First-principles data

Q: What does r2SCAN+rVV10 give for the band of the O-H stretch of weakly hydrogen-bonded OH bonded to Si (the higher in wavenumber of 2 such; one mode per cell) at the reacting site after the step O-Hf(C5H5)(OH)2* + H2O → O-Hf(OH)3* + CpH (earlier: HfCp(NMe2)3 binds at O-H and loses NMe2 as HNMe2, then H2O replaces the grafted group's NMe2 with OH, releasing HNMe2 (twice)) on α-cristobalite SiO2(101) with 4.9 single silanols per nm² (1.6 nm² cell) (remark: not checked against measurements; the product may have lower forms)?
A: The infrared band strength per cell for out-of-plane polarisation is 1.1 km/mol.

Q: What does r2SCAN+rVV10 give for the band of the rock of CH3 bonded to Ga (2 modes per cell) at the reacting site after the step AlMe2* → AlMe* + Me* (earlier: AlMe3 monomer dissociates at its bond to Me) on pristine amorphous InGaZnO4 (1.2 nm² cell) (remark: not checked against measurements; one small patch, and a learned potential made the glass; the product may have lower forms)?
A: The infrared band strength per cell for out-of-plane polarisation is 3.5 km/mol.

Task: estimate the DFT (PBEsol) result for the band of the rock of CH2 bonded to C and Si (mixed with the rock of CH2 bonded to two C; one mode per cell) at the reacting site after the step N-H* + Si(nPr)(OMe)3 → N-Si(nPr)(OMe)2* + MeOH on β-Si3N4(0001) surface terminated with 6.0 NH2 and 6.0 NH per nm² (1.5 nm² cell) (remark: not checked against measurements; the product may have lower forms).
Answer: infrared band strength per cell for out-of-plane polarisation 1.5 km/mol

Task: estimate the rev-vdW-DF2 result for the band of the bend of SiH bonded to three Si (2 modes per cell) at the reacting site before the step N-H* + Hf(NEtMe)4 → N-Hf(NEtMe)3* + HNEtMe on dimerized Si(100)-(2×1) slab with one Si–NH2 and one Si–H bond per dimer (all Si–NH2 on the same side of the row) (1.2 nm² cell) (remark: not checked against measurements).
Answer: infrared band strength per cell for out-of-plane polarisation 0.1 km/mol